Computed values

We ran r2SCAN+rVV10 on Sc3SI4Br3 (P3m1) and found that its basal-plane hole effective mass is 1.1 m₀ and its c-axis hole mass mh,c is 5.4 m₀.
When PbV2P4O14 (P-1) is calculated with r2SCAN+U, the effective hole mass 2° away from the [1−1−1] direction is 3.1 m₀, the effective hole mass 17° away from the [110] direction is 12 m₀ and the effective hole mass 14° away from the [1−11] direction is 35 m₀.
We ran r2SCAN+rVV10 on SrTlTeI (R3m) and found that its basal-plane hole effective mass is 1.1 m₀ and its c-axis hole mass mh,c is 0.55 m₀.
When Zr3Y4O12 (P-1) is calculated with DFT-r2SCAN, the effective hole mass 20° away from the [1−10] direction is 7.2 m₀, the mh at 19° to [001] is 11 m₀ and the effective hole mass 16° away from the [110] direction is 15 m₀.
When PuCl6 (R-3) is calculated with r2SCAN+rVV10, the basal-plane hole effective mass is 3.0 m₀.
When TiVO4 (P21/c) is calculated with r2SCAN+U, the mh* (20° from c*) is 4.8 m₀, the hole effective mass along the b axis is 19 m₀ and the hole band mass in a direction inclined at 20° to [100] is 23 m₀.
When AuKPSeS2 (C2/m) is calculated with r2SCAN+rVV10, the hole effective mass along the b axis is 0.57 m₀, the hole effective mass at 9° from the normal to the bc plane is 1.0 m₀ and the mh at 9° to [001] is 1.6 m₀.
We ran r2SCAN+U+rVV10 on VFeO4 (P-1) and found that its mh* (20° from c*) is 2.0 m₀, its effective hole mass 14° away from the [1−10] direction is 5.0 m₀ and its effective hole mass 15° away from the [110] direction is 11 m₀.
We ran r2SCAN+rVV10 on USrRb2Te4 (P2/m) and found that its hole effective mass along the b axis is 0.40 m₀, its hole effective mass at 6° from the normal to the bc plane is 4.7 m₀ and its mh at 6° to [001] is 14 m₀.
We ran r2SCAN+rVV10 on C7H11N3O3 (P-1) and found that its effective hole mass 14° away from the [110] direction is 8.5 m₀, its effective hole mass 4° away from the [1−10] direction is 18 m₀ and its mh* (6° from c*) is 46 m₀.
We ran DFT-r2SCAN on In4CaSrO8 (R3m) and found that its basal-plane hole effective mass is 8.9 m₀ and its c-axis hole mass mh,c is 6.6 m₀.
We ran r2SCAN+rVV10 on CsCeAgSe3 (P21/m) and found that its hole effective mass along the b axis is 0.53 m₀.